Computed values

Ni2Al3 (P-3m1), Na on Al's site, the lowest of the inequivalent sites, rich limits set by the pure elements or spontaneous vacancies, ignoring other compounds
functional: PBEsol on r2SCAN geometries
remark: not checked against measurements
dissolution energy of Na from bulk Na (Ni-rich): 2.03 eV
dissolution energy of Na from bulk Na (Al-rich): 3.07 eV

TiSi₂ (titanium disilicide) (Cmcm), point defect Ta_Ti, rich limits set by the pure elements or spontaneous vacancies, ignoring other compounds
functional: DFT (r2SCAN)
remark: not checked against measurements
dissolution energy of Ta from bulk Ta (Ti-rich): 0.46 eV
dissolution energy of Ta from bulk Ta (Si-rich): -0.95 eV

Ti2AlN (P63/mmc), B trapped at a vacancy of Al, B next to 6 Al and 6 Ti, including the vacancy's formation, B taken from α-rhombohedral B, removed Al referred to the pure element
functional: DFT (r2SCAN)
remark: not checked against measurements
energy of solution ΔE_sol (ZPE not included): 2.31 eV

MoP (molybdenum phosphide) (P6̄m2), point defect Pdᵢ
functional: RPBE on r2SCAN geometries
remark: not checked against measurements
Pd defect formation energy (reference: elemental bulk Pd): 4.93 eV

MoC (molybdenum monocarbide) (P6̄m2), vanadium interstitial defect
functional: optB86b-vdW on r2SCAN geometries
remark: not checked against measurements
V defect formation energy (reference: elemental bulk V): 6.31 eV

interstitial Pb in a-SiN:H with 20 at.% H, charge +4, Fermi level at mid-gap, mean over cells' lowest sites
functional: DD-PBE0 on r2SCAN geometries
remark: not checked against measurements; the glass is a bond-switching model; the guest binds to a flaw of the glass in some cells
E_sol vs. isolated Pb atom: 3.92 eV

NiSi₂ (nickel disilicide) (Fm3̄m), point defect Tiᵢ
functional: RPBE on r2SCAN geometries
remark: not checked against measurements
Ti defect formation energy (reference: elemental bulk Ti): -0.54 eV

MoSi₂ (molybdenum disilicide) (I4/mmm), point defect Cr_Mo
functional: optB86b-vdW on r2SCAN geometries
remark: not checked against measurements; may not be converged with the cell's size
Cr impurity formation energy, referenced to bulk Cr and bulk Mo: 0.62 eV

an extra Ge atom in hydrogenated amorphous silicon, with 10% H, charge 0, mean over cells' lowest sites
functional: HSE06 on r2SCAN geometries
remark: not checked against measurements; a learned potential made the glass
E_sol vs. isolated Ge atom: -4.01 eV

Sn dissolved interstitially in a-SiCN:H with 21% H, charge +2, Fermi level at mid-gap, mean over cells' lowest sites
functional: PBEsol on r2SCAN geometries
remark: not checked against measurements; the glass is a bond-switching model; the guest binds to a flaw of the glass in some cells; the glass settled further in some cells
solution energy with respect to elemental bulk Sn: 1.81 eV
E_sol vs. isolated Sn atom: -1.76 eV

TaC (tantalum carbide) (Fm3̄m), V_C–I complex, I next to 6 Ta and 12 C, including the vacancy's formation, I taken from I2 gas, removed C referred to the pure element
functional: RPBE on rescaled r2SCAN geometries
remark: not checked against measurements; the small cell strains the trapped impurity, raising its energy
energy of solution ΔE_sol (ZPE not included): 9.41 eV
ZPE-corrected solution energy (ZPE from r2SCAN): 9.45 eV

RuTi (Pm3̄m), point defect Ni_Ru
functional: optB86b-vdW on r2SCAN geometries
remark: not checked against measurements
Ni impurity formation energy, referenced to bulk Ni and bulk Ru: 1.06 eV

PtAl₂ (platinum dialuminide) (Fm3̄m), point defect Rh_Al, rich limits set by the pure elements or spontaneous vacancies, ignoring other compounds
functional: PBEsol on r2SCAN geometries
remark: not checked against measurements
dissolution energy of Rh from bulk Rh (Pt-rich): 0.07 eV
dissolution energy of Rh from bulk Rh (Al-rich): 1.37 eV

RhSi (Pnma), Al on Rh's site
functional: DFT (r2SCAN)
remark: not checked against measurements
Al impurity formation energy, referenced to bulk Al and bulk Rh: 1.74 eV

ZrB₂ (zirconium diboride) (P6/mmm), point defect Ga_Zr
functional: PBEsol on r2SCAN geometries
remark: not checked against measurements; may not be converged with the cell's size
Ga impurity formation energy, referenced to bulk Ga and bulk Zr: 5.16 eV

amorphous GeO₂ with one added Rh atom, charge +1, Fermi level at mid-gap, mean over cells' lowest sites
functional: DFT (r2SCAN)
remark: not checked against measurements; a learned potential made the glass
solution energy with respect to elemental bulk Rh: 1.70 eV
E_sol vs. isolated Rh atom: -3.71 eV